formula & space group & system & method & remark & result \\
\hline
amorphous MgSiO$_{3}$ with one added Co atom & - & defect charge 0, energetically preferred site of each cell, arithmetic mean over cells & PBEsol on r2SCAN geometries & not checked against measurements; a learned potential made the glass; an electronic state is unsure; the glass settled further in some cells; this method may prefer other sites & solution energy (against bulk Co) 3.46 eV; solution energy (against a free Co atom) -2.36 eV \\
W$_{2}$C & P$\bar{3}$1m & Cd$_{\mathrm{i}}$ defect & RPBE on r2SCAN geometries & not checked against measurements & solution energy (against bulk Cd) 7.34 eV \\
rearranged amorphous Si$_{3}$N$_{4}$ with NH$_{2}$ and NH groups & - & one impact of a neutral 25 eV Ne atom, normal incidence, aimed 0.1 Å from the highest Si atom, on a line passing 0.60 Å from H 0.7 Å above the top and 0.66 Å from N at the top, slab at 0 K, depth measured below the host's highest atom, negative above it & r2SCAN molecular dynamics & one trajectory, not a mean; a learned potential made the glass & gain in potential energy (at 27.4 fs) 3.90 eV; gain in potential energy (at 36.4 fs) 10.70 eV; gain in potential energy (at 48.4 fs) 14.35 eV; gain in potential energy (at 59.7 fs) 12.77 eV; gain in potential energy (at 70.5 fs) 14.81 eV; gain in potential energy (at 80.2 fs) 13.29 eV \\
wz-AlN alloyed with As at an anion fraction of 2.08% & - & Al$_{48}$N$_{47}$As supercell, zero stress & DFT-LDA & not checked against measurements & lattice constant a 3.106 Å; lattice constant c 4.974 Å \\
H loss from adsorbed SiH$_{3}$N(CH$_{3}$)$_{2}$ to give SiH$_{2}$N(CH$_{3}$)$_{2}$* and H* on the Ni/Si termination of NiSi(111) after preadsorption of 2.6 PF$_{3}$/nm² & - & periodic surface cell of 1.16 square nanometres & harmonic transition-state theory on r2SCAN+rVV10//rev-vdW-DF2 & the same calculation in rev-vdW-DF2 missed its lab check on clean surfaces' barriers; the saddle has no imaginary mode on a rigid slab; the layer rearranges into a higher form than its reference, and a lower one may exist; may be too fast, as any rise to the separated fragments isn't counted & log10 of the reaction probability per collision from the gas (300 °C, if the layer doesn't block it) 0.0 \\
reaction SiH4* → SiH3* + H* on Si-terminated MnP-type RhSi(011) (axes b < a < c) precovered with 4.4 PF3 per nm² & - & periodic surface cell of 1.58 square nanometres & harmonic transition-state theory on rev-vdW-DF2 & this method missed its lab check on clean surfaces' barriers; no saddle was found on the path & log10 of the backward rate constant in s⁻¹ (300 °C, per site at unit coverages) 10.1 \\
an extra Mo atom in amorphous SrTiO3 & - & charge +5, mean over cells' lowest sites & r2SCAN meta-GGA & this method missed its lab check; a learned potential made the glass & distance from Mo to its nearest atom 1.76 Å \\
surface-hydroxylated m-HfO$_{2}$($\bar{1}$11) (2.3 OH_t and 2.3 OH_br per nm²) & - & surface O atom (bonded to Hf, and to Hf of the adsorbate; accepting an H bond from O; 0.1 Å above the adsorbate-free surface's top heavy atom) beside the adsorbed product of the step O-Hf(OtBu)3* + H2O → O-Hf(OH)(OtBu)2* + tBuOH (earlier: Hf(OtBu)4 binds at O-H and loses OtBu as tBuOH), surface coverage 0.76 nm⁻² & HSE06 ΔSCF on r2SCAN+rVV10 geometries & its lab check passed, but had no case like this; the product may have lower forms & core-level O 1s binding energy (from the vacuum level of the adsorbate-free surface, calibrated to one measured line) 535.01 eV; core-level O 1s binding-energy shift (relative to the substrate's own line) -0.18 eV \\
α-quartz SiO$_{2}$ & P3$_{2}$21 & (Cu$_{\mathrm{i}}$–Zr$_{\mathrm{Si}}$) defect complex, charge +2, spin 1/2, about C1 symmetry, nucleus: Cu with 4 O at 1.88 to 2.28 Å, part of the defect and with the most spin & r2SCAN on HSE06 geometries & transition-metal guests' couplings missed their lab check; much of the isotropic part may be the PAW potential's error; the orbital term is left out, and may be large & isotropic ⁶³Cu hyperfine coupling a 25.3 MHz \\
TiRu & Pm$\bar{3}$m & vacancy-assisted Au migration, Ti-site substitutional–vacancy pair, vacancy also on the Ti site & PBEsol on r2SCAN geometries & not checked against measurements; may not be converged with the cell's size & solute-vacancy binding energy (positive if they attract) -0.41 eV \\
amorphous InGaZnO4 (cooled at 270 K/ps) & - & O atom (neighbours Ga at 1.88 Å (which has 4 O), Zn at 1.98 Å (4 O), In at 2.11 Å (5 O)), defect-free, quenched sample 7, 1 eV broadening, energy scale calibrated to ZnO's measured peak & LAK with a full core hole on r2SCAN geometries & not checked against measurements; a learned potential made the glass & peak cross-section of the O K-edge absorption (1st of 4 peaks) 0.85 Mb; peak cross-section of the O K-edge absorption (2nd of 4 peaks) 0.86 Mb; peak cross-section of the O K-edge absorption (3rd of 4 peaks) 0.77 Mb; peak cross-section of the O K-edge absorption (4th of 4 peaks) 0.37 Mb \\
zinc-blende GaAs & - & P$_{\mathrm{i}}$ defect, defect charge of -1 & r2SCAN meta-GGA & - & distance from P to Ga (the 3rd nearest Ga) 3.07 Å; stretching force constant between P and Ga (the 3rd nearest Ga) 0.9 eV/Å²; distance from P to As (the 2nd nearest As) 3.14 Å; stretching force constant between P and As (the 2nd nearest As) 1.3 eV/Å²; distance from P to As (the 3rd nearest As) 3.26 Å; stretching force constant between P and As (the 3rd nearest As) 1.4 eV/Å² \\
clean Ir(111) surface & - & Si atom (in C8H20N2Si; bonded to 2 N, and to 2 Ir of the surface) of reacted SiH2(NHtBu)2 (split into C8H20N2Si (on Ir) and 2 × H (on Ir)), surface coverage 0.63 nm⁻² & PBEsol ΔSCF on r2SCAN+rVV10 geometries & its lab check passed, but had no case like this; other products may be lower & core-level Si 2p3/2 binding energy (from the Fermi level, calibrated to one measured line) 99.98 eV \\
4H-SiC & P63mc & Be on Si's site next to Mg on Si's site, on the hexagonal site of Si and the hexagonal site of Si, net spin 1 μB at charge -1 and 0 μB at charge -2, in a metastable form at charge -2 & HISS & the spin is unsure; such values missed their lab check & relaxation energy (charge -1, from the geometry of charge -2) 0.45 eV; Huang Rhys factor (charge -1, from the geometry of charge -2) 6.4; effective phonon energy (charge -1, along the -1/-2 configuration coordinate) 64 meV; relaxation energy (charge -2, from the geometry of charge -1) 0.51 eV; Huang Rhys factor (charge -2, from the geometry of charge -1) 6.8; effective phonon energy (charge -2, along the -1/-2 configuration coordinate) 70 meV \\
amorphous 1:3:6 indium-gallium-zinc oxide & - & O atom (bonded to 1 In, 1 Ga and 2 Zn; 3.94 Å from the defect) at interstitial H (charge -1; as H on metal; nearest metals Zn at 1.7 Å, Zn at 1.7 Å, Zn at 3.1 Å, Zn at 3.1 Å and Zn at 3.3 Å) & r2SCAN meta-GGA & not checked against measurements; a learned potential made the glass; usually not the lowest form at this charge; without the cell's charged background, about 0.2 eV higher per unit of positive charge; with the core hole its sign may differ & initial-state O 1s binding-energy shift (relative to its element's mean in the defect-free film) 0.12 eV; initial-state O 1s binding-energy shift (relative to the same atom without the defect) 0.01 eV \\
baddeleyite (ZrO$_{2}$) & - & (F$_{\mathrm{O}}$–Cl$_{\mathrm{O}}$) defect complex, charge +1, spin 1/2, on the O site with 3 Zr at a mean 2.09 Å and the O site with 3 Zr at a mean 2.09 Å, about C1 symmetry, nucleus: Zr with 7 O at 2.05 to 2.26 Å, 3.23 Å from the atom with the most spin & PBEsol on HSE06 geometries & hardly checked against measurements for such a metal; the orbital term is left out, and may be large; the isotropic part lacks core polarization & axial ⁹¹Zr hyperfine coupling b (A∥ = a + 2b) -1.54 MHz \\
SiO$_{2}$ on Si$_{0.75}$Ge$_{0.25}$(001) coherently strained to Si & - & Si dangling bond (backed by two Si and one Ge, a model of the Pb1 centre) near the interface, 1.0 Å into the Si0.75Ge0.25 from interface 1, total charge 0, reaction: Si• + H2S → Si-SH + H & HISS + transition-state theory with a kT/h prefactor & one path at one site in one model; the bonds that change differ from those named; an end point may not be fully relaxed; not checked against measurements & log10 of the zero-point-corrected forward rate per second (at 125 °C) -5.7; log10 of the zero-point-corrected forward rate per second (at 400 °C) 2.1; log10 of the zero-point-corrected reverse rate per second (at 125 °C) 10.5; log10 of the zero-point-corrected reverse rate per second (at 400 °C) 11.7 \\
ordered Hf$_{0.5}$Zr$_{0.5}$O$_{2}$ & Pc & (Y$_{\mathrm{Hf}}$–C$_{\mathrm{O}}$) defect complex, polar orthorhombic phase, Hf and Zr in alternate (001) planes, charge 0, spin 1/2, on the O site with 2 Hf and 2 Zr at a mean 2.19 Å, about C1 symmetry, nucleus: Zr with 7 O at 1.99 to 2.28 Å, 4.54 Å from the atom with the most spin & HSE06 hybrid DFT & this charge is never the stable one; the isotropic part lacks core polarization & axial ⁹¹Zr hyperfine coupling b (A∥ = a + 2b) -0.95 MHz \\
amorphous ternary oxide containing gallium and zinc in a mole ratio of 1 to 2 & - & O atom (of a hydroxyl; neighbours Ga at 1.97 Å (which has 4 O), Zn at 1.98 Å (4 O); H at 0.979 Å; 0.98 Å from the defect) at interstitial H (charge +1; as a hydroxyl; nearest metals Zn at 2.3 Å, Ga at 2.4 Å, Ga at 2.8 Å, Zn at 3.0 Å and Zn at 3.1 Å), spectrum broadened by 1 eV, photon energies calibrated using the experimental ZnO peak & r2SCAN with half a core hole & such values missed their lab check; a learned potential made the glass; includes a lasting rearrangement of the glass & onset of the O K-edge absorption (where the cross-section reaches 0.25 Mb) 534.47 eV; centroid of the O K-edge absorption (over 528 to 548 eV) 539.96 eV; peak energy of the O K-edge absorption (the only peak) 538.3 eV \\
monoclinic Ga$_{2}$O$_{3}$ & - & (V$_{\mathrm{O}}$–N$_{\mathrm{O}}$) defect complex, O sites: CN = 3 to Ga, d$_{avg}$ = 1.91 Å, and CN = 4 to Ga, d$_{avg}$ = 2.01 Å, M = 0 μB (q = +1), 1 μB (q = 0), metastable at q = +1 & HISS & one charge is never the lowest (negative U); from an extrapolated curve; such values missed their lab check & relaxation energy (charge 0, from the geometry of charge +1) 2.52 eV \\
diamond cubic Si & Fd$\bar{3}$m & (S$_{\mathrm{Si}}$–N$_{\mathrm{Si}}$) defect complex, charge-state-specific ground-state geometry & r2SCAN meta-GGA & - & lowest principal value of the elastic dipole (positive if it expands the crystal) (charge 0) -20.0 eV; middle principal value of the elastic dipole (positive if it expands the crystal) (charge 0) -20.0 eV; highest principal value of the elastic dipole (positive if it expands the crystal) (charge 0) -0.2 eV \\
the reaction CH3CH(CH3)OH* → CH3CH(CH2)OH* + H* on Ru(0001) precovered with 1.9 (Cp) per nm² & - & 1.59 nm² cell & r2SCAN+rVV10//rev-vdW-DF2 & the same calculation in rev-vdW-DF2 missed its lab check on clean surfaces' barriers; any barrier to entering the layer is left out & energy of the transition state relative to the gas-phase reactant -0.22 eV \\
bare Mo(110) & - & surface Mo atom (bonded to H and 10 Mo, and to Si of the adsorbate; level with the adsorbate-free surface's top heavy atom) beside intact adsorbed SiH2, coverage 0.89 per nm² & PBEsol ΔSCF on r2SCAN+rVV10 geometries & its lab check passed, but had no case like this; at best metastable, as a reacted form is lower & core-level Mo 3d5/2 binding energy (from the Fermi level, calibrated to one measured line) 227.60 eV; core-level Mo 3d5/2 binding-energy shift (relative to the substrate's own line) -0.29 eV \\
rutile SnO2 & P42/mnm & vanadium (V, which isn't a vacancy) on Sn's site, net spin 0 μB at charge +1 and 1 μB at charge 0 & DD-r2SCAN & such values missed their lab check & emission width at 0 K (electron capture at charge +1) 0.57 eV \\